Simulation summary

Task: estimate the transition-state theory on r2SCAN+rVV10 result for the reaction HfCl4 → HfCl3* + Cl* at a full inhibitor layer of pyridine (bound by pyridine → C5H4N* + ½ H2; 4.2 per nm²), less one molecule per cell, on bare Pt(111) (1.67 nm² cell, gas at 10 Pa) (remark: not checked against measurements; from a constrained structure, not a true saddle; the inhibitors move aside, over an unknown barrier; the top may be a constrained point on the way into the layer; with estimated vibrations).
Answer: Arrhenius activation energy Ea with the adsorbed state as initial state, T = 250 °C 0.37 eV, log10 of the attempt frequency for reaction from the adsorbed state in s⁻¹ at 250 °C 13.5, log10 of the rate constant from the adsorbed state in s⁻¹ at 250 °C 10.0, base-10 logarithm of the reverse rate coefficient in s⁻¹ at 250 °C 3.0 and lg(rf / s⁻¹) per site, reverse reaction excluded, T = 250 °C 4.1